Calculated properties

Crystal; Space group; Case; Theory; Remark; Result
trigonal GaIn3SSe3; P3m1, trigonal; +2.25% shear strain between [1-100] and [0001]; PET-OMAD-S+D3(BJ) (machine-learned potential); -; "strain energy per atom 0.559 meV per atom; shear stress component 0.304 GPa"
BiSbTe3; -; isolated sheet, +1.5% biaxial strain in its plane; SevenNet-0 (machine-learned potential); -; "strain energy per atom 1.901 meV per atom; mean normal membrane stress (tension positive) 0.589 N/m"
cubic NbO3Sr; -; +2.4% uniaxial strain along [111]; DFT (PBEsol); -; "strain energy per atom 3.426 meV per atom; axial stress under uniaxial loading (tensile positive) 3.728 GPa"
trigonal Co2Pd; P-3m1, trigonal; -2% biaxial strain in the (0001) plane; MACE-MPA-0 (machine-learned potential); -; "strain energy per atom 13.83 meV per atom; ⟨σ_∥⟩ (tension positive) -9.284 GPa"
tetragonal Pb3Se2Sn2Te3; I4mm, tetragonal; -1.5% uniaxial strain along [110]; DFT (PBE); -; "strain energy per atom 2.534 meV per atom; axial stress under uniaxial loading (tensile positive) -1.678 GPa"
trigonal CdS5Zn4; P3m1, trigonal; -1% biaxial strain in the (0001) plane; Stillinger-Weber (force field); -; "strain energy per atom 1.507 meV per atom; ⟨σ_∥⟩ (tension positive) -1.135 GPa"
orthorhombic CoFeNi2; Pmm2, orthorhombic; -2.4% biaxial strain in the (100) plane; MEAM (force field); -; "strain energy per atom 12.41 meV per atom; ⟨σ_∥⟩ (tension positive) -7.616 GPa"
monoclinic NiRuSi2; P21, monoclinic; -2.4% biaxial strain in the (001) plane; DFT (PBEsol); doubtful; strain energy per atom 17.52 meV per atom
trigonal MgO4Zn3; P3m1, trigonal; +4.5% uniaxial strain along [0001]; PET-OMAD-S (machine-learned potential); -; "strain energy per atom 10.46 meV per atom; axial stress under uniaxial loading (tensile positive) 6.548 GPa"
B2 CoFe; Pm-3m; -3.6% biaxial strain in the (001) plane; DFT (PBEsol); doubtful; strain energy per atom 21.32 meV per atom
boron nitride; -; isolated sheet, -2.4% uniaxial strain along a shortest lattice vector; non-SCC DFTB+LJ (tight binding); -; strain energy per atom 14.76 meV per atom
Li4NiHg2Sn; R3m; +1.6% uniaxial strain along [0001]; PET-OMat-S (machine-learned potential); -; "strain energy per atom 0.888 meV per atom; axial stress under uniaxial loading (tensile positive) 1.050 GPa"
monoclinic AlAs6In5; Cm, monoclinic; +2% uniaxial strain along [010], other dimensions held; PET-OMAD-S (machine-learned potential); -; "strain energy per atom 3.160 meV per atom; axial stress under uniaxial loading (tensile positive) 1.829 GPa"
monoclinic F5Mo2N5Sn2; Pm, monoclinic; +1.5% shear strain between [001] and [010]; DFT (PBEsol); doubtful: the cells may differ in a second way, such as a distortion that only some of them made, so their differences needn't come from the stated change; "strain energy per atom -19.99 meV per atom; shear stress component 0.275 GPa"
monoclinic CoPt2Rh; C2/m, monoclinic; +2% uniaxial strain along [001]; SevenNet-l3i5 (machine-learned potential); -; "strain energy per atom 3.317 meV per atom; axial stress under uniaxial loading (tensile positive) 3.664 GPa"
cubic AgNi2Sn; Fm-3m, cubic; +0.8% biaxial strain in the (111) plane; optB88-vdW; doubtful: it includes the strain energy of another functional's geometry; strain energy per atom -1.396 meV per atom
β-yttrium disilicate; C2/m, monoclinic; +1.5% uniaxial strain along [010]; DFT (PBEsol); -; "strain energy per atom 0.859 meV per atom; axial stress under uniaxial loading (tensile positive) 1.416 GPa"
monoclinic AlGa3P4; Cm, monoclinic; -1.5% biaxial strain in the (001) plane; MACE-MPA-0 (machine-learned potential); -; "strain energy per atom 4.431 meV per atom; ⟨σ_∥⟩ (tension positive) -2.273 GPa"
Mg2TiSiO6; R3; +1% uniaxial strain along [0001]; MACE-MPA-0 (machine-learned potential); -; "strain energy per atom 0.753 meV per atom; axial stress under uniaxial loading (tensile positive) 2.448 GPa"
trigonal CdS4Zn3; P3m1, trigonal; +2.4% uniaxial strain along [1-100], other dimensions held; Stillinger-Weber (force field); -; "strain energy per atom 5.064 meV per atom; axial stress under uniaxial loading (tensile positive) 3.259 GPa"
monoclinic SiSn; Cm, monoclinic; +4.5% shear strain between [100] and [010]; PET-OMAD-S (machine-learned potential); -; "strain energy per atom 4.690 meV per atom; shear stress component 1.230 GPa"
tetragonal AgAl2Cu; P4mm, tetragonal; +1.5% uniaxial strain along [100]; DFT (PBEsol); doubtful; strain energy per atom 0.495 meV per atom
tetragonal bismuth oxyselenide; I4/mmm, tetragonal; +1.5% uniaxial strain along [001]; MACE-MPA-0+D3(BJ) (machine-learned potential); -; "strain energy per atom 1.451 meV per atom; axial stress under uniaxial loading (tensile positive) 1.656 GPa"
tetragonal Bi2ClLuO4; P4/mmm, tetragonal; -1.5% biaxial strain in the (001) plane, other dimensions held; DFT (PBE); -; "strain energy per atom 6.816 meV per atom; ⟨σ_∥⟩ (tension positive) -4.153 GPa"